Calculated properties

1. trigonal indium gallium sulfide InGa3S4 in P3m1, no. 156: PET-MAD-S 1.6+D3(BJ) (machine-learned potential) shear modulus (Hill average) 21.55 GPa, Young's modulus (Hill average) 54.33 GPa, elastic constant C11 107.6 GPa, elastic constant C12 34.67 GPa, elastic constant C13 11.82 GPa, elastic constant C33 46.38 GPa
2. diamond cubic Si in Fd-3m: r2SCAN+rVV10 shear modulus (Hill average) 68.42 GPa, Young's modulus (Hill average) 166.9 GPa, elastic constant C11 169.1 GPa, elastic constant C12 64.06 GPa, elastic constant C44 81.66 GPa; vs experiment: shear modulus 66.7 GPa (298 K, Voigt-Reuss-Hill average), Young's modulus 169 GPa (diamond, 298 K, in the (111) plane), C11 167.4 GPa (single crystal, 298 K), C12 63.93 GPa (diamond, 293 K), C44 79.57 GPa (diamond, 293 K)
3. CdZn2Se3 in P63mc: PET-OMat-S (machine-learned potential) shear modulus (Hill average) 21.61 GPa, Young's modulus (Hill average) 56.69 GPa, elastic constant C11 77.42 GPa, elastic constant C12 37.13 GPa, elastic constant C13 31.20 GPa, elastic constant C33 98.73 GPa
4. rhombohedral sodium bismuth telluride NaBiTe2 in R-3m, no. 166: SevenNet-0 (machine-learned potential) shear modulus (Hill average) 13.12 GPa, Young's modulus (Hill average) 33.81 GPa, elastic constant C11 45.48 GPa, elastic constant C12 15.48 GPa, elastic constant C13 19.21 GPa, elastic constant C33 41.23 GPa
5. monoclinic Ga5Al3P4As4 in Cm, no. 8: SevenNet-l3i5+D3(BJ) (machine-learned potential) shear modulus (Hill average) 34.58 GPa, Young's modulus (Hill average) 90.12 GPa, Poisson's ratio (Hill average) 0.303, Vickers hardness (empirical estimate) 5.222 GPa, longitudinal speed of sound in a polycrystal 5.427 km/s, transverse speed of sound in a polycrystal 2.885 km/s
6. trigonal niobium zirconium oxide NbZr2O6 in P-3m1, no. 164: MACE-MPA-0 (machine-learned potential) shear modulus (Hill average) 86.60 GPa, Young's modulus (Hill average) 232.8 GPa, elastic constant C11 362.4 GPa, elastic constant C12 161.5 GPa, elastic constant C13 219.9 GPa, elastic constant C33 310.4 GPa
7. Al2NP in P3m1: MACE-MPA-0+D3(BJ) (machine-learned potential) shear modulus (Hill average) 44.75 GPa, Young's modulus (Hill average) 119.8 GPa, elastic constant C11 172.5 GPa, elastic constant C12 86.05 GPa, elastic constant C13 91.98 GPa, elastic constant C33 245.2 GPa
8. Ag3Zn3Sn2 in Pm: MACE-MPA-0 (machine-learned potential) shear modulus (Hill average) 10.64 GPa, Young's modulus (Hill average) 29.88 GPa, Poisson's ratio (Hill average) 0.404, longitudinal speed of sound in a polycrystal 2.871 km/s, transverse speed of sound in a polycrystal 1.153 km/s, elastic Debye temperature 144.1 K